When the band of the bend of CH bonded to two C and Ru (mixed with the skeletal bend at CH bonded to two C and Ru; the 6th highest in wavenumber of 6 such; 5 modes per cell) at the reacting site after the step O-H* + RuCpEt(CO)2 → O-Ru(C5H5)(CO)2* + C2H6 on (101)-oriented alpha-cristobalite SiO2 with 4.9 Q3 Si-OH surface sites per nm² (1.6 nm² surface cell) is calculated with DFT-PBEsol (remark: not checked against measurements; the product may have lower forms), the IR intensity per cell from the dynamic dipole normal to the surface is 12 km/mol.